An In atom (bonded to 6 O; 3.65 Å from the defect) (the higher in coupling of 2 such) at interstitial H (charge -1; as H on metal; nearest metals Ga at 1.6 Å, Ga at 2.9 Å, In at 3.0 Å, Zn at 3.5 Å and Ga at 3.5 Å) in amorphous InGaZnO_x (In/Ga/Zn molar ratio 3/2/1) was studied in HSE06 on r2SCAN geometries (remark: such values missed their lab check, which had only other elements; a learned potential made the glass; usually not the lowest form at this charge), where its indium-115 quadrupolar coupling C_Q equals 220 MHz.

An In atom (bonded to 6 O; 2.71 Å from the defect) at interstitial H (charge -1; as a hydroxyl; nearest metals Ga at 2.5 Å, In at 2.7 Å, Ga at 2.8 Å, Ga at 3.0 Å and In at 3.1 Å) in amorphous indium-gallium oxide (1:2 In:Ga) was studied in r2SCAN (remark: such values missed their lab check, which had only other elements; a learned potential made the glass; metals trap two of the electrons, and in HSE06 such forms are almost never as stable as charge +1), where its indium-115 quadrupolar coupling C_Q equals -112 MHz and its asymmetry ηQ of the quadrupole coupling tensor equals 0.81.

Within r2SCAN, an In atom (bonded to 5 O; 3.15 Å from the defect) at an O vacancy holding one H (charge -1; as H on metal; the missing O was bonded to 4 In; nearest metals In at 1.8 Å, In at 2.1 Å, In at 2.5 Å, In at 2.5 Å and Ga at 3.4 Å) in amorphous InGaZnO_x (In/Ga/Zn molar ratio 4/1/1) (remark: such values missed their lab check, which had only other elements; a learned potential made the glass; it may ionize in a larger cell; metals trap two of the electrons, and in HSE06 such forms are almost never as stable as charge +1) is found to have an indium-115 quadrupolar coupling C_Q of 268 MHz and an asymmetry ηQ of the quadrupole coupling tensor of 0.28.

An In atom (bonded to 6 O; 3.81 Å from the defect) at interstitial H (charge -1; as H on metal; nearest metals Zn at 1.7 Å, In at 1.8 Å, Zn at 2.8 Å, Ga at 3.1 Å and In at 3.2 Å) in amorphous InGaZnO_x (In/Ga/Zn molar ratio 3/1/1) was studied in r2SCAN (remark: such values missed their lab check, which had only other elements; a learned potential made the glass; usually not the lowest form at this charge), where its indium-115 quadrupolar coupling C_Q equals 257 MHz and its asymmetry ηQ of the quadrupole coupling tensor equals 0.57.

An In atom (bonded to 5 O; 2.40 Å from the defect) at an O vacancy (charge +2; the missing O was bonded to 3 In and 1 Zn; nearest metals In at 2.0 Å, Zn at 2.3 Å, In at 2.4 Å, In at 2.7 Å and In at 3.5 Å) in amorphous indium-zinc oxide (1:3 In:Zn) was studied in LAK on r2SCAN geometries (remark: such values missed their lab check, which had only other elements; a learned potential made the glass; includes a lasting rearrangement of the glass), where its indium-115 quadrupolar coupling C_Q equals 255 MHz.

Within HSE06 on r2SCAN geometries, an In atom (with a share of the trapped electrons; neighbours O at 2.15, 2.15, 2.19 and 2.59 Å; nearest metal In at 2.78 Å; 3.63 Å from the defect) at interstitial H (charge -1; as a hydroxyl; nearest metals Zn at 2.4 Å, In at 2.5 Å, Zn at 2.8 Å, Zn at 2.8 Å and Zn at 2.9 Å) in amorphous In-Zn oxide (In:Zn = 2:1) (remark: such values missed their lab check, which had only other elements; a learned potential made the glass; it may ionize in a larger cell; metals trap two of the electrons, and in HSE06 such forms are almost never as stable as charge +1; includes a lasting rearrangement of the glass) is found to have an indium-115 quadrupolar coupling C_Q of -410 MHz and an asymmetry ηQ of the quadrupole coupling tensor of 0.55.

An In atom (bonded to 5 O; to 6 O without the defect; 2.57 Å from the defect) at an O vacancy holding one H (charge -1; as H on metal; the missing O was bonded to 1 In, 1 Ga and 1 Zn; nearest metals Ga at 1.8 Å, Zn at 2.5 Å, In at 2.6 Å, Zn at 3.0 Å and In at 3.5 Å) in amorphous InGaZnO_x (In/Ga/Zn molar ratio 4/2/3) was studied in r2SCAN (remark: such values missed their lab check, which had only other elements; a learned potential made the glass; it may ionize in a larger cell; metals trap two of the electrons, and in HSE06 such forms are almost never as stable as charge +1), where its indium-115 quadrupolar coupling C_Q equals -186 MHz and its asymmetry ηQ of the quadrupole coupling tensor equals 0.64.

Within LAK on r2SCAN geometries, an In atom (bonded to 6 O at 2.03 to 2.48 Å) in amorphous indium-zinc oxide (5:1 In:Zn) (pristine, quenched model 5) (remark: such values missed their lab check, which had only other elements; a learned potential made the glass) is found to have an indium-115 quadrupolar coupling C_Q of -330 MHz.